Simulation summary

monoclinic SnF2 in Cc, no. 9 / r2SCAN+rVV10 / energy separation between the two highest valence bands 0.42 eV
monoclinic RbTiPo2 in C2/c, no. 15 / r2SCAN+rVV10 shifted to the HSE06 gap / refractive index at 589 nm for light polarized at 3° to b 2.71 / principal refractive index at 589 nm (axis close to the bc-plane normal) 2.86 / refractive index at 6° from [001] at a wavelength of 589 nm 3.20
orthorhombic Zr3BiN in Cmcm, no. 63 / DFT (r2SCAN) / C44 49.5 GPa / C55 79.0 GPa / C66 95.2 GPa
CaGdCuSe2S in Cmcm / DFT (r2SCAN) / band center ε_4p − E_VBM of occupied Se states -2.58 eV / S 3p PDOS per atom integrated over occupied states 5.0 / band center ε_3p − E_VBM of occupied S states -3.45 eV
tetragonal Sc2Ru5GeB2 in P4/mbm, no. 127 / DFT (r2SCAN) / bare intraband plasma frequency ħω_p 3.82 eV / lowest principal unscreened plasma frequency 2.59 eV / lowest volume plasmon energy Ep 21.90 eV / solar absorptance αs (opaque) 47 % / T_lum (film thickness 10 nm) 35 % / hyperbolic bandwidth 0.00 eV
triclinic Ni5Cu2Zn2 in P-1, no. 2 / DFT (r2SCAN) / Ni 3d contribution to N(EF) in states per eV per Ni atom 1.28 / Cu 3d contribution to N(EF) in states per eV per Cu atom 0.19 / Zn 3d contribution to N(EF) in states per eV per Zn atom 0.009
tetragonal Ag2MnF6 in P42/mnm, no. 136 / r2SCAN+U / Nv at 300 K 2.1e+21 cm⁻³ / spacing between the uppermost valence band and the next one of like spin 0.00 eV / E_VBM − E_VBM(opposite spin) 0.05 eV
orthorhombic BaNd2O4 in Pnma, no. 62 / hybrid DFT (HSE06) (remark: 4f levels left out) / theoretical minimum direct energy gap 4.54 eV
tetragonal SrZnSb2 in P4/nmm, no. 129 / r2SCAN+rVV10 / average interband ε₂ between 800 and 2500 nm 8.6
monoclinic Mn2PdAu2 in C2/m, no. 12 / DFT (r2SCAN) / ρλ product along the least favorable axis 24.5 ×10⁻¹⁶ Ω m²
monoclinic Sr2Mg3Au2 in C2/m, no. 12 / DFT (r2SCAN) / Sr 4d contribution to N(EF) in states per eV per Sr atom 0.66 / Au 5d contribution to N(EF) in states per eV per Au atom 0.038
C30H40CoN6 in P-1 / r2SCAN+rVV10 shifted to the HSE06 gap / refractive index at 589 nm for light polarized at 48° to b 1.65 / refractive index at 41° from [001] at a wavelength of 589 nm 1.69 / 589 nm refractive index along an indicatrix axis inclined at 47° to a 1.82
triclinic ZnInGaSe2S2 in P1, no. 1 / DFT (r2SCAN) / Zn 3d PDOS per atom integrated over occupied states 10 / band center ε_3d − E_VBM of occupied Zn states -6.13 eV / In 5s PDOS per atom integrated over occupied states 1.0 / band center ε_5s − E_VBM of occupied In states -5.91 eV / In 5p PDOS per atom integrated over occupied states 1.5 / Ga 4s PDOS per atom integrated over occupied states 1.0
monoclinic BiCrBO5 in C2/c, no. 15 / r2SCAN+U / local magnetic moment on Cr 1.84 μB
orthorhombic Si3O2Cl8 in Pnma, no. 62 / r2SCAN+rVV10 / Si 3p PDOS per atom integrated over occupied states 1.1 / band center ε_3p − E_VBM of occupied Si states -3.75 eV / O 2p PDOS per atom integrated over occupied states 5.2 / band center ε_2p − E_VBM of occupied O states -3.57 eV / Cl 3p PDOS per atom integrated over occupied states 5.3 / band center ε_3p − E_VBM of occupied Cl states -1.48 eV
La3Mg4Rh4 in Immm / DFT (r2SCAN) / C11 105 GPa / C12 67.8 GPa / C13 70.1 GPa / C22 110 GPa / C23 47.5 GPa / C33 98.9 GPa